| Crystal | Symmetry | Functional | Remark | Energy of formation [eV per atom] |
|---|---|---|---|---|
| monoclinic SnIrPtO6 | Cm, No. 8 | rev-vdW-DF2 | - | -0.96 |
| cubic IrPtSi | F-43m, No. 216 | HSE06 | doubtful: it includes the strain energy of another functional's geometry | -0.83 |
| rhombohedral CdZnSe2 | R3m, No. 160 | PBEsol | - | -0.59 |
| Ca2Bi2Te3SeBr2 | Cm | TM | doubtful: it includes the strain energy of another functional's geometry | -1.11 |
| Tl2MnBr4Cl2 | I4/mmm | LDA | - | -1.00 |
| Pd7Te | Fm-3m | MS2 | - | -0.16 |
| monoclinic Cu8TiPt2 | Cm, No. 8 | r²SCAN | - | -0.16 |
| tetragonal Pd4CuNiIn6 | I4/mmm, No. 139 | r²SCAN | - | -0.39 |